Calculated properties

Compound, Space group, Case, Theory, Remark, Result, expt.
Y2Se3, Fddd, -, DFT-r2SCAN, -, incompressibility 44 GPa, -
SrTm2O4 (strontium thulium oxide), "Pnma, no. 62", -, DFT-HSE06, 4f levels left out, calculated bandgap energy 5.39 eV, -
Ba6Ge5N2, "Pmmn, no. 59", -, DFT-r2SCAN, -, calculated bandgap energy 0.00 eV, -
FeSi-type CoSi (201) surface, -, -, RPBE, -, H adsorption energy (RPBE) -0.45 eV, -
NbRhSi (niobium rhodium silicide), "Pnma, no. 62", -, r2SCAN+rVV10, -, rigidity modulus 128 GPa; E 326 GPa, -
double perovskite WMnBa2O6, "Fm-3m, no. 225", start: HSE06, DFT (HSE06), -, HSE06 starting-point band gap for G0W0 3.27 eV, -
1T-NbTe2, -, -, r2SCAN+rVV10, -, theoretical density 7.09 g/cm3; signed distance to the hull of all other phases (positive above) 33 meV per atom; atomisation energy per atom 4.44 eV/atom; DOS(EF) 0.57 per eV per atom, NbTe2 (hexagonal): density = 7.6 g/cm³ (298 K)
Er-Ni-Al compound ErNiAl4, "Cmcm, no. 63", -, DFT-r2SCAN, -, theoretical density 5.51 g/cm3; signed distance to the hull of all other phases (positive above) -1 meV per atom; DOS(EF) 0.31 per eV per atom, -
CdCuAgSiTe4, "I-4, no. 82", -, r2SCAN+rVV10, -, signed distance to the hull of all other phases (positive above) 7 meV per atom, -
TaFeSi (tantalum iron silicide), "Pnma, no. 62", (013) face, DFT-r2SCAN, -, workfunction 4.47 eV, -
Nb2PtAl3, P63/mmc, (21-30) surface, r2SCAN+rVV10, -, workfunction 4.18 eV, -
SrAu2Ge2, I4/mmm, -, "r2SCAN, with faces that a learned potential relaxed and DFT didn't", -, 5 nm particle formation energy from slabs optimized with a machine learning potential rather than DFT -0.355 eV/atom, -